Compound	Space group	Case	Functional	Remark	Result
free-standing (101) slab of tetragonal (P42/nmc) Hf0.5Zr0.5O2 with 6 cation layers	-	indexed on a 3.6 × 3.6 × 5.2 Å cell, Hf and Zr in alternate planes, bare, doped with 2 Sm for Hf and 1 O vacancy per 45 Å² cell, dopants in the outermost cation layer	r²SCAN+rVV10	this method missed its lab check; the doped film is only metastable; the doped film is only metastable with the dopants in the middle; includes a rearrangement of a face with the dopants in the middle	energy of segregation from the centre of the film (negative if favourable) -0.865 eV per Sm
anatase TiO2	-	Co_Ti center, net spin 2 μB at charge +1 and 1 μB at charge 0	HISS	the same atoms are lower as another defect; a lower electronic state was found; such values missed their lab check	energy released on relaxing charge state +1 from the equilibrium geometry of charge state 0 to its own 1.45 eV; Huang-Rhys parameter for charge state +1, from the relaxed geometry of charge state 0 36; accepting-mode phonon energy ħΩ for charge state +1, along the +1/0 configuration coordinate 36 meV; energy released on relaxing charge state 0 from the equilibrium geometry of charge state +1 to its own 1.43 eV; Huang-Rhys parameter for charge state 0, from the relaxed geometry of charge state +1 28; accepting-mode phonon energy ħΩ for charge state 0, along the +1/0 configuration coordinate 47 meV
vacant O site with nitrogen introduced, located close to where amorphous Al2O3 meets the (001) face of bixbyite In2O3	-	1.2 Å into the amorphous Al2O3 from interface 1	HSE06	one site in one model; a lower structure may be missing; the passivant doesn't stay bonded at the defect; includes a wider rearrangement of the stack; not checked against measurements	nitrogen binding energy relative to the gas-phase atom (Fermi level at the valence-band maximum of In2O3 in the bixbyite structure, positive if favourable) 6.48 eV
Mo	Im-3m, no. 229	cleavage along a (100) plane doped with Te at Mo sites, 2.52 Te per nm² or 1 per 4 primitive cells of the plane, neutral cell, cut between atomic planes 1.58 Å apart, with Te on the relaxed surface after cleaving	r2SCAN	r2SCAN probably overstates the clean faces' magnetism	vacuum work function (of the face with Te) 3.47 eV
hydroxylated α-Al2O3(0001) slab carrying 15.3 bridging OH groups per square nanometer of surface	-	Al atom (bonded to 3 I, and to 3 O of the surface) of intact adsorbed AlI3, coverage 0.73 per nm²	PBEsol ΔSCF on r²SCAN+rVV10 geometries	its lab check passed, but had no case like this; its calibration, in a metal, may not carry over	Al 2p3/2 core-level binding energy (CLBE, from the surface's pre-adsorption vacuum level, aligned to one measured peak) 78.58 eV
HfO2	Pca21, no. 29	Si_Hf-Y_Hf, charge 0, spin 1/2, about C1 symmetry, nucleus: Si with 4 O at 1.67 to 1.71 Å, part of the defect, 2.77 Å from the atom with the most spin	DD-PBE0 on HSE06 geometries	a lower, rearranged state exists; the electron may be partly the host's own	atomic spin population (Voronoi partitioning) -0.002 electrons
In-Ga-O in the amorphous phase (In:Ga at. ratio 2:1)	-	O atom (bonded to 2 In and 2 Ga; 2.55 Å from the defect) at an O vacancy (charge 0; the missing O was bonded to 2 In and 2 Ga; nearest metals In at 1.7 Å, Ga at 1.7 Å, In at 2.1 Å, Ga at 2.9 Å and Ga at 3.6 Å)	HSE06 on r²SCAN geometries	such values missed their lab check; a learned potential made the glass; includes a lasting rearrangement of the glass	C_Q(¹⁷O) 0.72 MHz
gaseous AlMe(SiH3)	-	name: methyl(silyl)aluminium	G0W0@ωB97X-D3(BJ)//ωB97X-D3(BJ)	not checked against measurements	binding energy of occupied level 1 counted down from the HOMO, degenerate levels counted once 7.4 eV; binding energy of occupied level 2 counted down from the HOMO, degenerate levels counted once 9.6 eV; binding energy of occupied level 3 counted down from the HOMO, degenerate levels counted once 10.0 eV; binding energy of occupied level 4 counted down from the HOMO, degenerate levels counted once 12.3 eV; binding energy of occupied level 5 counted down from the HOMO, degenerate levels counted once 12.4 eV; binding energy of occupied level 6 counted down from the HOMO, degenerate levels counted once 13.0 eV
O-deficient site (V_O) with added Se close to the a-SiO2/a-InGaZnO4 interface	-	1.3 Å into the amorphous InGaZnO4 from interface 1	HSE06	one site in one model; the passivant doesn't stay bonded at the defect; includes a wider rearrangement of the stack; an unsure charge correction; this method missed its lab check	Et − Ev (+6/+4), a-InGaZnO4 1.42 eV
the gas-phase protolysis WCl5 + PH3 → W(PH2)Cl4 + HCl	-	-	transition-state theory with Eckart tunneling on ωB97M-V//ωB97X-D3(BJ)	this method missed its lab check on rates; strong spin-orbit coupling is left out	log10 of the high-pressure-limit rate constant (cm³ molecule⁻¹ s⁻¹) at 100 °C -23.8; log10 of the high-pressure-limit rate constant (cm³ molecule⁻¹ s⁻¹) at 200 °C -21.6; log10 of the high-pressure-limit rate constant (cm³ molecule⁻¹ s⁻¹) at 300 °C -20.1; log10 of the high-pressure-limit rate constant (cm³ molecule⁻¹ s⁻¹) at 400 °C -19.1
the reaction H2* → 2 H* on Si-terminated tetragonal WSi2(112) precovered with 12.1 O per nm²	-	1.24 nm² cell	r²SCAN+rVV10//rev-vdW-DF2	the same calculation in rev-vdW-DF2 missed its lab check on clean surfaces' barriers; the barrier may be too high, as the path starts above the reactants' lowest state; the surface itself rearranges; the layer rearranges into a higher form than its reference, and a lower one may exist; may include a further rebuilding of the surface	transition-state energy relative to the gas-phase reactant 0.62 eV; TS energy shift, covered minus clean surface, gas-referenced 0.07 eV
In-Zn-O in the amorphous phase (In:Zn at. ratio 1:3)	-	Zn atom (bonded to 4 O; 3.99 Å from the defect) (the higher in shift of 2 such) at an O vacancy with one H 3.0 Å away (charge -1; as H on metal; the missing O was bonded to 1 In and 3 Zn; the metals nearest to the vacant site are Zn at 1.4 Å, Zn at 1.5 Å, In at 2.1 Å, Zn at 2.5 Å and Zn at 3.2 Å)	r2SCAN	not checked against measurements; a learned potential made the glass; it may ionize in a larger cell; metals trap two of the electrons, and in HSE06 such forms are almost never as stable as charge +1; without the cell's charged background, about 0.2 eV higher per unit of positive charge; with the core hole its sign may differ	ΔEB(Zn 1s, initial state) with respect to the pristine-film Zn average 0.05 eV; initial-state Zn 1s core-level binding energy shift relative to the same atom in the defect-free structure -0.07 eV
m-ZrO2	-	N_i center, net spin 1 μB at charge -2 and 0 μB at charge -3	HSE06	one charge is never the lowest (negative U); the carrier changes its orbital on the way; the host also self-traps holes; such barriers missed their lab check, and real ones can be far lower	activation barrier for capture of a hole at charge -3, Marcus model 0.20 eV
amorphous Na2Si2O5	-	one He atom, at one cell's bottleneck, in a ring of 1 Na, 5 Si and 6 O atoms, centred 1.51 Å from the nearest atom of the undisturbed glass, closest contact He to Na 2.01 Å	rev-vdW-DF2 on r²SCAN+rVV10 geometries	not checked against measurements; a learned potential made the glass; the top is approximate, as no saddle converged	permeation energy barrier ΔE_perm (top of the easiest pathway through the glass, with the free gas as zero) 0.74 eV; diffusion barrier (highest point on the lowest-barrier path through the glass, relative to the lowest-energy site) 0.69 eV
gaseous MgCp(NEt2)	-	name: (cyclopentadienyl)(diethylamido)magnesium	binary-encounter-Bethe (BEB) theory on G0W0 levels//ωB97X-D3(BJ)	not checked against measurements	Maxwell-averaged electron ionisation rate coefficient ⟨σv⟩ at Te = 2 eV 1.4e-15 m³/s; Maxwell-averaged electron ionisation rate coefficient ⟨σv⟩ at Te = 3 eV 8.7e-15 m³/s; Maxwell-averaged electron ionisation rate coefficient ⟨σv⟩ at Te = 5 eV 4.8e-14 m³/s; Maxwell-averaged electron ionisation rate coefficient ⟨σv⟩ at Te = 10 eV 2.2e-13 m³/s
H-terminated Si(100)-(2×1) (one H per dimer atom)	-	surface Si atom (bonded to 4 Si, and to Cu of the adsorbate; 1.1 Å below the adsorbate-free surface's top heavy atom) beside the adsorbed product of the step Si-H* + Cu(acac)2 → Si-Cu(acac)* + Hacac, coverage 0.85 per nm²	r²SCAN ΔSCF on r²SCAN+rVV10 geometries	its lab check passed, but had no case like this; the product may have lower forms	Si 2p3/2 core-level binding energy (CLBE, from the surface's pre-adsorption vacuum level, aligned to one measured peak) 104.06 eV; Si 2p3/2 binding energy shift relative to the substrate peak 0.22 eV; initial-state contribution to the Si 2p3/2 core-level shift relative to the substrate peak 0.20 eV; final-state relaxation term in BE(Si 2p3/2) − BE(substrate Si 2p3/2) 0.02 eV
decomposition of surface-bound H2O to surface-bound OH and H on Ru(0001) with 2.9 coadsorbed CH2CHCH2 per nm²	-	1.02 nm² cell	harmonic transition-state theory on optB88-vdW//rev-vdW-DF2	the same calculation in rev-vdW-DF2 missed its lab check on clean surfaces' barriers; any barrier to entering the layer is left out	log10 of the probability of reaction per impinging gas molecule at 300 °C, provided the layer does not block it -3.2
4H-SiC(0001) surface with each topmost Si atom capped by one H atom	-	Cl atom (in ClF, which has no bond to the surface; bonded to F) of reacted ClF3 (split into ClF (with no bond to the surface) and 2 × F (on Si)), coverage 1.02 per nm²	r²SCAN+rVV10	other products may be lower	Cl-F bond distance 1.69 Å; height h above the top non-H atom of the adsorbate-free slab 3.2 Å
cluster of 2 antimony atoms on adsorbate-free CoSi2(111) whose surface is a Si-Co-Si trilayer	-	unreacted with the surface	RPBE	the same calculation in r2SCAN+rVV10 missed its lab check	E_upright/heaped − E_flat 2.33 eV
gaseous NbMe5	-	name: pentamethylniobium	binary-encounter-Bethe (BEB) theory on G0W0 levels//ωB97X-D3(BJ)	not checked against measurements	total electron-impact ionization cross section Q_ion(10 eV) 0.252 Å²; total electron-impact ionization cross section Q_ion(12 eV) 1.49 Å²; total electron-impact ionization cross section Q_ion(15 eV) 4.32 Å²; total electron-impact ionization cross section Q_ion(20 eV) 9.90 Å²; total electron-impact ionization cross section Q_ion(30 eV) 17.2 Å²; total electron-impact ionization cross section Q_ion(50 eV) 22.5 Å²
MgAl2O4 spinel	Fd-3m, no. 227	Ca_Al center	r2SCAN	-	closest calcium–oxygen distance, charge state 0 2.15 Å; off-center distance of the Ca dopant, charge state 0 0.02 Å; closest calcium–oxygen distance, charge state -1 2.21 Å; off-center distance of the Ca dopant, charge state -1 0.00 Å
amorphous In-Ga oxide (In:Ga = 1:2)	-	O atom (bonded to 2 In and 2 Ga; 2.80 Å from the defect) at an O vacancy holding one H (charge +1; as H on metal; the missing O was bonded to 2 Ga; nearest metals Ga at 1.8 Å, Ga at 2.0 Å, Ga at 2.7 Å, In at 3.3 Å and In at 3.6 Å)	HSE06 on r²SCAN geometries	such values missed their lab check; a learned potential made the glass	C_Q(¹⁷O) -3.29 MHz
N vacancy decorated with 2 H atoms in the interfacial region of Al2O3 on Al0.25Ga0.75N(0001)	-	1.5 Å into the Al0.25Ga0.75N from interface 1, the Ga face, (0001), of Al0.25Ga0.75N against Al2O3	TASK	one site in one model; the same calculation in HSE06 missed its lab check	E(+1/-1) − EV, with EV of Al0.25Ga0.75N 2.63 eV
Lu-doped polar orthorhombic Hf0.5Zr0.5O2 (Pca2₁) with Lu on 6.25% of cation sites and charge-compensating vacancies on 1.56% of O sites	-	(111) film at -2% biaxial strain, one quasi-random Hf15Zr15Lu2O63 cell, lowest unconstrained path found for polarization reversal in 32 formula units	PBEsol	not checked against measurements	ΔEsw (switching barrier) 31.0 meV per formula unit
amorphous In-Ga-Zn oxide (In:Ga:Zn = 1:1:2)	-	O atom (bonded to 2 In and 1 Ga; 3.97 Å from the defect) at interstitial H (charge +1; as a hydroxyl; nearest metals Zn at 2.3 Å, Zn at 2.4 Å, Ga at 2.8 Å, Zn at 3.1 Å and Ga at 3.2 Å)	HSE06 on r²SCAN geometries	such values missed their lab check; a learned potential made the glass	C_Q(¹⁷O) 5.41 MHz
gaseous V(vinyl)4⁻	-	anion of: tetravinylvanadium	ωB97M-V//ωB97X-D3(BJ)	-	ground-state spin multiplicity (2S + 1) 3
bare (0001) face of beta-Si3N4	-	C atom (in C2F2; bonded to F and C, and to N of the surface) of reacted hexafluorobutadiene (split into C2F3 (on N and Si), C2F2 (on N and Si) and F (on Si)), coverage 0.67 per nm²	PBEsol ΔSCF on r²SCAN+rVV10 geometries	its lab check passed, but had no case like this; the surface is metastable, as it has a lower form; other products may be lower	C 1s core-level binding energy (CLBE, from the surface's pre-adsorption vacuum level, aligned to one measured peak) 293.15 eV
gas-phase oxidative addition MoHCp(CO)2 + SiH2Cl2 → MoH(SiH2Cl)CpCl(CO)2	-	-	ωB97X-D3(BJ)	-	Hirshfeld partial charge on the Mo atom of the first reactant 0.36 e; internuclear distance of the reacting Si–Cl bond in the second reactant 2.04 Å; Mayer bond order of the reacting Si-Cl bond in the second reactant 1.18; Hirshfeld charge of the silicon atom in the second reactant 0.35 e
subsurface interstitial O under the Ir(100) surface	-	1.7 O atoms/nm², most stable site up to 2.15 Å deep	r²SCAN+rVV10 on rescaled rev-vdW-DF2 geometries	the same calculation in rev-vdW-DF2 missed its lab check on pure metals; the real surface reconstructs, unlike this one	E_abs (O reference: H2O(g) − H2(g), exothermic if < 0) 3.69 eV; energy relative to the adsorbed state O* 3.27 eV
polar orthorhombic (Pca21) HfO2 with Sc on 6.25% of the cation sites and compensating vacancies on 1.56% of the O sites	-	(001) film at -1% biaxial strain, one quasi-random Hf30Sc2O63 cell, uniform polarization reversal through the tetragonal structure	LDA	not checked against measurements	ΔEsw (switching barrier) 60.0 meV per formula unit; ΔE(reversed − initial), same dopant site occupancy 5.5 meV per formula unit; Ps along c (ΔP/2) 55.4 μC cm⁻²
α-quartz GeO2	P3121, no. 152	Y_Ge-Y_Ge, charge -1, spin 1/2, about C1 symmetry, nucleus: Ge with 4 O at 1.73 to 1.77 Å, 2.81 Å from the atom with the most spin	PBEsol on HSE06 geometries	this charge is never the stable one; the isotropic part lacks core polarization	isotropic hyperfine coupling A_iso of the ⁷³Ge nucleus 1.73 MHz; b(⁷³Ge) (hyperfine tensor with A∥ = a + 2b) 0.05 MHz
C_N substitutional defect near the Si3N4/GaN interface, polar-face model	-	3.9 Å into the GaN from interface 1, the Ga face, (0001), of GaN against Si3N4	HSE06	one site in one model; this method missed its lab check	E(0/-1) − EV, with EV of GaN 0.90 eV